Computed values

Within DFT-PBEsol, Ga1 Hf5 Mn4(1 1 0) (space group No. 123) (8.9 Å thick) is found to have a workfunction of 4.45 eV. Pd2 Pt2 Sn1(0 0 1) (space group No. 12) (13.3 Å thick) was studied in rev-vdW-DF2, where its workfunction equals 5.39 eV. In the lab, Ru (hexagonal close packed, P63/mmc) shows a work function of 4.71 eV. Within DFT-r2SCAN, ruthenium metal(11-20) (space group No. 166) (5.4 Å thick) is found to have a workfunction of 4.51 eV. Within DFT-PBEsol, the (100) surface of IrGa2O6 (space group Pnnm) (9.0 Å film) is found to have a workfunction of 6.84 eV. Cu2 Pd1 Sc2(1 0 1) (space group No. 139) (9.6 Å thick) was studied in DFT-HSE06, where its workfunction equals 3.39 eV. Within DFT-r2SCAN, the (100) surface of YTiIr2Al (space group I-4m2) (8.0 Å film) is found to have a workfunction of 3.79 eV. A (100) film of La2 Mg1 P2 (thickness ≈ 12 Å, indices referred to the ordered cell) was studied in DFT-r2SCAN, where its workfunction equals 2.85 eV. The (0001) surface of Mg7In2 (space group P-31m) (7.8 Å film) was studied in DFT-HSE06 (remark: doubtful), where its workfunction equals 3.73 eV.